DFT-r2SCAN gives monoclinic ordered Ba1.5Sr3.5Ga2 (No. 12) a formation energy of -0.2 eV per atom. DFT-r2SCAN gives monoclinic Au8Ga2Si (No. 12) a formation energy of 0.0 eV per atom. r2SCAN+U predicts that BaPbNiF6 (P3) has a formation energy of -3.0 eV per atom. DFT-r2SCAN predicts that orthorhombic CaInMgPt (No. 38) has a formation energy of -0.8 eV per atom. r2SCAN+rVV10 predicts that rhombohedral AsBiGa2 (No. 160) has a formation energy of -0.1 eV per atom. DFT-r2SCAN gives Ca2AuAl (P21/m) a formation energy of -0.5 eV per atom. DFT-r2SCAN predicts that hexagonal Ga2Pt3 (No. 194) has a formation energy of -0.6 eV per atom. DFT-r2SCAN gives orthorhombic In3Pt5 (No. 65) a formation energy of -0.5 eV per atom. DFT-r2SCAN gives RhZn3 (Pmmn) a formation energy of -0.4 eV per atom. r2SCAN+U predicts that Rb2CaFeF6 (I4/mmm) has a formation energy of -3.3 eV per atom. DFT-r2SCAN predicts that monoclinic Ag2AlZn (No. 10) has a formation energy of 0.0 eV per atom. r2SCAN+rVV10 predicts that BaPb2GeCl8 (P2/m) has a formation energy of -1.6 eV per atom. DFT-r2SCAN predicts that monoclinic Au3Mg9Y (No. 12) has a formation energy of -0.4 eV per atom. r2SCAN+rVV10 predicts that monoclinic Se4TcV (No. 8) has a formation energy of -0.7 eV per atom. r2SCAN+rVV10 predicts that monoclinic C7H11ClN2OS (No. 5) has a formation energy of -0.2 eV per atom. DFT-r2SCAN gives orthorhombic HfPt6Ti5 (No. 65) a formation energy of -1.0 eV per atom. DFT-r2SCAN gives trigonal C2Sn2TaTi3 (No. 156) a formation energy of -0.7 eV per atom. r2SCAN+rVV10 gives triclinic C9H7Mo2N7O6 (No. 2) a formation energy of -0.5 eV per atom. DFT-r2SCAN predicts that tetragonal Ir3Sc2Si4Zn (No. 115) has a formation energy of -0.8 eV per atom. r2SCAN+U gives trigonal Ac3Al2MoO9 (No. 164) a formation energy of -3.4 eV per atom. DFT-r2SCAN gives orthorhombic Rh2Ta (No. 62) a formation energy of -0.6 eV per atom. r2SCAN+rVV10 predicts that monoclinic C11H10O3 (No. 4) has a formation energy of -0.2 eV per atom. DFT-r2SCAN gives cubic diiron arsenide (No. 216) a formation energy of 0.0 eV per atom. DFT-r2SCAN predicts that cubic AgPd4Se8 (No. 216) has a formation energy of -0.3 eV per atom. DFT-r2SCAN predicts that monoclinic INa2NiO6 (No. 12) has a formation energy of -1.0 eV per atom. DFT-r2SCAN gives monoclinic PtSn2Y2 (No. 12) a formation energy of -1.0 eV per atom. DFT-r2SCAN gives monoclinic AgCa2Zn (No. 11) a formation energy of -0.3 eV per atom. DFT-r2SCAN predicts that monoclinic CCoGe2MnY2 (No. 8) has a formation energy of -0.6 eV per atom. r2SCAN+rVV10 gives monoclinic Br3CuNaTl (No. 11) a formation energy of -1.0 eV per atom. DFT-r2SCAN predicts that monoclinic Cl2IrTe (No. 12) has a formation energy of -0.6 eV per atom. r2SCAN+rVV10 predicts that GdBiTe3 (R3m) has a formation energy of -0.9 eV per atom. DFT-r2SCAN predicts that monoclinic PS5Sc6 (No. 12) has a formation energy of -2.1 eV per atom.